Calculations on gaseous GeF(hmds) (name: (bis(trimethylsilyl)amido)fluorogermanium) with ωB97M-V without VV10//ωB97X-D3(BJ) yield a dipole moment of 2.32 D. With ωB97X-D3(BJ), we obtain for gaseous RhCp(CO)(thf)⁻ (doublet, in loosely held pieces, anion of: carbonyl(cyclopentadienyl)(tetrahydrofuran)rhodium) a zero-point energy of 5.698 eV. With a collision-limit estimate on ωB97M(2)//PBE0-D3(BJ), we obtain for the gas-phase reaction Al(SiCl3)Cl2 → AlCl2 + SiCl3 (remark: not checked against measurements) a log10 of an upper bound on the high-pressure rate constant in s⁻¹ (200 °C) of -13.2, a log10 of an upper bound on the high-pressure rate constant in s⁻¹ (300 °C) of -7.6 and a log10 of an upper bound on the high-pressure rate constant in s⁻¹ (400 °C) of -3.6. Calculations on a Zn atom (bonded to 4 O; 2.92 Å from the defect) at two interstitial H from a split H2 (charge 0; as one H on metal and a hydroxyl; the metals nearest to either H are Zn at 1.6 Å, Zn at 2.5 Å, In at 2.6 Å, In at 2.6 Å and In at 2.8 Å) in amorphous multicomponent oxide with In, Ga and Zn cations in a mole ratio of 1:1:2 with r2SCAN (remark: not checked against measurements; a learned potential made the glass; with the core hole its sign may differ) yield an initial-state Zn 1s binding-energy shift (relative to its element's mean in the defect-free film) of -0.01 eV and an initial-state Zn 1s binding-energy shift (relative to the same atom without the defect) of -0.04 eV. With HSE06, we obtain for a nearest-neighbor Vac_Si–Ge_Si pair in quartz (SiO₂) in P3₂21 (ground-state configuration in each charge state) (remark: depends on the cell's size; the supercell may bias an open shell's anisotropy; not checked against measurements) a transition level above the valence band top at a hydrostatic volume change of -1.5% (0/-1) of 3.702 eV, a transition level above the valence band top at a hydrostatic volume change of +1.5% (0/-1) of 3.996 eV, a transition level above the valence band top at -2% biaxial strain in the (001) plane (0/-1) of 3.286 eV, a transition level above the valence band top at -1% strain under uniaxial stress along [100] in the most favourable orientation (0/-1) of 3.583 eV and a transition level above the valence band top at +1% strain under uniaxial stress along [100] in the most favourable orientation (0/-1) of 3.914 eV. With rev-vdW-DF2, we obtain for the surface reaction SiH₃SiHSiH₃* → SiH₃SiH* + SiH₃* on the Si termination of HfSi(210) indexed with b < c < a a Si-Si distance in the transition state (breaking bond) of 4.01 Å, a magnitude of the transition state's imaginary frequency (rigid slab) of 112 cm-1, a net Bader charge on the adsorbate in the transition state of -1.26 e and a zero-point correction to the forward barrier of -0.04 eV. With r2SCAN, we obtain for a freestanding 4.09 nm (110) film of tetragonal WSi₂ in I4/mmm (thickness of 18 atomic planes) (remark: not checked against measurements) an excess energy over the bulk crystal (0 K) of 0.100 eV/atom and an excess energy per nominal surface area (0 K) of 2.43 J/m². With PBEsol at r²SCAN's lattice, we obtain for a nearest-neighbor Cᵢ–Cᵢ pair in 4H-SiC in P6₃mc (4H polytype, charge state +1, point group Cs) a bond length C-C (the shortest at the defect) of 1.337 Å. Calculations on the reaction Al(N(CH3)2)2(acac)* → Al(N(CH3)2)2* + acac* on Al/Ru-terminated RuAl(110) (acac: acetylacetonate) with r²SCAN+rVV10//rev-vdW-DF2 (remark: this method puts whole depositions too far uphill; the slab's lower magnetic state isn't used) yield a reaction energy (each species adsorbed separately) of 0.64 eV. With r²SCAN on r²SCAN+rVV10 geometries, we obtain for a C atom (bonded to 3 H and O) of intact adsorbed SiMe3(OMe) on pristine C54 TiSi₂(001) (areal coverage of 0.64 per square nanometer) (remark: the thin slab distorts; the surface is metastable, as it has a lower form; at best metastable, as a reacted form is lower; a bond of the surface opens) a Bader charge of C (ground state) of 0.39 e, a Bader charge of C (with the core hole, counting its charge) of -0.66 e and an adsorbate's gain of Bader electrons with the core hole (which overstates the charge transfer) of 0.43. Calculations on an Au_Al center in α-Al₂O₃ in R3̄c (charge 0, spin 1, about C3 symmetry, nucleus: Al with 6 O at 1.86 to 2.00 Å, 2.74 Å from the atom with the most spin) with HSE06 (remark: the isotropic part lacks core polarization) yield a principal ²⁷Al hyperfine value (smallest in size) of -3.39 MHz, a principal ²⁷Al hyperfine value (middle in size) of -4.86 MHz and a principal ²⁷Al hyperfine value (largest in size) of -4.86 MHz. Calculations on a Zn atom (with a share of the trapped electrons; neighbours O at 1.88, 2.04 and 2.27 Å; nearest metal In at 2.80 Å; 1.6 Å from the defect) at an O vacancy with one H 2.6 Å away (charge -1; as H on metal; the missing O was bonded to 2 In and 2 Zn; the metals nearest to the vacant site are Zn at 1.6 Å, In at 1.9 Å, In at 2.1 Å, Zn at 2.5 Å and Zn at 3.5 Å) in amorphous multicomponent oxide with In, Ga and Zn cations in a mole ratio of 2:1:1 with r²SCAN ΔSCF (remark: not checked against measurements; a learned potential made the glass; metals trap two of the electrons, and in HSE06 such forms are almost never as stable as charge +1; without the cell's charged background, about 0.2 eV higher per unit of positive charge) yield a core-level Zn 2p binding-energy shift (relative to its element's mean in the defect-free film) of 0.41 eV.